At the LAK on r²SCAN geometries level, an O atom (bonded to 1 Ga and 2 Zn at 1.82 to 1.93 Å) in amorphous InGaZnO4 with a low mass density of 5.53 g cm⁻³ (pristine structure from quench run 6) (remark: such values missed their lab check; a learned potential made the glass) shows a ¹⁷O quadrupolar coupling constant C_Q of 4.27 MHz.